Simulation summary

1. Li8PuO6 in R-3: r2SCAN shifted to the HSE06 gap photon energy hν at the 1 per micron onset of direct absorption 3.74 eV, calculated absorption onset energy minus bandgap 0.10 eV, photon energy hν at the 10 per micron onset of direct absorption 6.64 eV, direct optical absorption coefficient α at λ = 589 nm 0.00 per μm, maximum theoretical PV efficiency for a 0.5-micrometer-thick absorber (direct absorption only) 0.3 %
2. AgPd(IO3)3 in P-1: r2SCAN shifted to the HSE06 gap photon energy hν at the 1 per micron onset of direct absorption 3.37 eV, calculated absorption onset energy minus bandgap 0.06 eV, photon energy hν at the 10 per micron onset of direct absorption 4.54 eV, direct optical absorption coefficient α at λ = 589 nm 0.00 per μm, maximum theoretical PV efficiency for a 0.5-micrometer-thick absorber (direct absorption only) 1.7 %
3. BiGaGeO5 in C2/c: r2SCAN shifted to the HSE06 gap with spin–orbit coupling photon energy hν at the 1 per micron onset of direct absorption 3.81 eV, calculated absorption onset energy minus bandgap 0.40 eV, photon energy hν at the 10 per micron onset of direct absorption 4.13 eV, direct optical absorption coefficient α at λ = 589 nm 0.00 per μm, maximum theoretical PV efficiency for a 0.5-micrometer-thick absorber (direct absorption only) 0.5 %
4. Na3Mg2F7 in I4/mmm: r2SCAN shifted to the HSE06 gap photon energy hν at the 1 per micron onset of direct absorption 8.40 eV, calculated absorption onset energy minus bandgap 0.19 eV, photon energy hν at the 10 per micron onset of direct absorption 9.14 eV, direct optical absorption coefficient α at λ = 589 nm 0.00 per μm, maximum theoretical PV efficiency for a 0.5-micrometer-thick absorber (direct absorption only) 0.0 %
5. SrICl in P21/m: r2SCAN+rVV10 shifted to the HSE06 gap photon energy hν at the 1 per micron onset of direct absorption 5.49 eV, calculated absorption onset energy minus bandgap 0.14 eV, photon energy hν at the 10 per micron onset of direct absorption 5.77 eV, direct optical absorption coefficient α at λ = 589 nm 0.00 per μm, maximum theoretical PV efficiency for a 0.5-micrometer-thick absorber (direct absorption only) 0.0 %
6. K3Tb2BiTe6 in C2/m: r2SCAN+rVV10 shifted to the HSE06 gap (remark: 4f levels left out) photon energy hν at the 1 per micron onset of direct absorption 2.93 eV, calculated absorption onset energy minus bandgap 0.29 eV, photon energy hν at the 10 per micron onset of direct absorption 2.95 eV, direct optical absorption coefficient α at λ = 589 nm 0.00 per μm, maximum theoretical PV efficiency for a 0.5-micrometer-thick absorber (direct absorption only) 4.8 %
7. Tl3PbMn2Cl9 in P-3m1: r2SCAN+U+rVV10 shifted to the HSE06 gap photon energy hν at the 1 per micron onset of direct absorption 4.43 eV, calculated absorption onset energy minus bandgap 0.13 eV, photon energy hν at the 10 per micron onset of direct absorption 4.95 eV, direct optical absorption coefficient α at λ = 589 nm 0.00 per μm, maximum theoretical PV efficiency for a 0.5-micrometer-thick absorber (direct absorption only) 0.0 %
8. AgScW2O8 in P1: r2SCAN shifted to the HSE06 gap photon energy hν at the 1 per micron onset of direct absorption 3.62 eV, calculated absorption onset energy minus bandgap 0.23 eV, photon energy hν at the 10 per micron onset of direct absorption 4.08 eV, direct optical absorption coefficient α at λ = 589 nm 0.00 per μm, maximum theoretical PV efficiency for a 0.5-micrometer-thick absorber (direct absorption only) 0.7 %
9. Na2Ag2MnCl6 in C2/m: r2SCAN+U+rVV10 shifted to the HSE06 gap photon energy hν at the 1 per micron onset of direct absorption 4.89 eV, calculated absorption onset energy minus bandgap 0.85 eV, photon energy hν at the 10 per micron onset of direct absorption 5.51 eV, direct optical absorption coefficient α at λ = 589 nm 0.00 per μm, maximum theoretical PV efficiency for a 0.5-micrometer-thick absorber (direct absorption only) 0.0 %
10. K5NaH6 in C2/m: r2SCAN shifted to the HSE06 gap photon energy hν at the 1 per micron onset of direct absorption 4.43 eV, calculated absorption onset energy minus bandgap 0.13 eV, photon energy hν at the 10 per micron onset of direct absorption 4.59 eV, direct optical absorption coefficient α at λ = 589 nm 0.00 per μm, maximum theoretical PV efficiency for a 0.5-micrometer-thick absorber (direct absorption only) 0.0 %
11. Cs2Cu(SO4)2·6H2O in P21/c: r2SCAN shifted to the HSE06 gap photon energy hν at the 1 per micron onset of direct absorption 5.72 eV, calculated absorption onset energy minus bandgap 1.14 eV, photon energy hν at the 10 per micron onset of direct absorption 9.79 eV, direct optical absorption coefficient α at λ = 589 nm 0.00 per μm, maximum theoretical PV efficiency for a 0.5-micrometer-thick absorber (direct absorption only) 0.0 %
12. CrF6 in R-3: r2SCAN+rVV10 shifted to the HSE06 gap photon energy hν at the 1 per micron onset of direct absorption 3.50 eV, calculated absorption onset energy minus bandgap 0.12 eV, photon energy hν at the 10 per micron onset of direct absorption 3.59 eV, direct optical absorption coefficient α at λ = 589 nm 0.00 per μm, maximum theoretical PV efficiency for a 0.5-micrometer-thick absorber (direct absorption only) 1.3 %
13. PbB2O3F2 in P31m: r2SCAN shifted to the HSE06 gap with spin–orbit coupling photon energy hν at the 1 per micron onset of direct absorption 6.24 eV, calculated absorption onset energy minus bandgap 0.17 eV, photon energy hν at the 10 per micron onset of direct absorption 6.26 eV, direct optical absorption coefficient α at λ = 589 nm 0.00 per μm, maximum theoretical PV efficiency for a 0.5-micrometer-thick absorber (direct absorption only) 0.0 %
14. C4H12CoN2O6S2 in P21/c: r2SCAN+rVV10 shifted to the HSE06 gap photon energy hν at the 1 per micron onset of direct absorption 5.06 eV, calculated absorption onset energy minus bandgap 0.20 eV, photon energy hν at the 10 per micron onset of direct absorption 6.92 eV, direct optical absorption coefficient α at λ = 589 nm 0.00 per μm, maximum theoretical PV efficiency for a 0.5-micrometer-thick absorber (direct absorption only) 0.0 %
15. C3H10NO5P in P21/c: r2SCAN+rVV10 shifted to the HSE06 gap photon energy hν at the 1 per micron onset of direct absorption 6.82 eV, calculated absorption onset energy minus bandgap 0.09 eV, photon energy hν at the 10 per micron onset of direct absorption 8.02 eV, direct optical absorption coefficient α at λ = 589 nm 0.00 per μm, maximum theoretical PV efficiency for a 0.5-micrometer-thick absorber (direct absorption only) 0.0 %
16. C4H20B6N2O14 in P-1: r2SCAN+rVV10 shifted to the HSE06 gap photon energy hν at the 1 per micron onset of direct absorption 8.18 eV, calculated absorption onset energy minus bandgap 0.79 eV, photon energy hν at the 10 per micron onset of direct absorption 8.90 eV, direct optical absorption coefficient α at λ = 589 nm 0.00 per μm, maximum theoretical PV efficiency for a 0.5-micrometer-thick absorber (direct absorption only) 0.0 %